Computed values

Calculations on Zn7Ga16SnGe8N32 (I-42m) with r²SCANh yield a calculated energy band gap of 0.86 eV.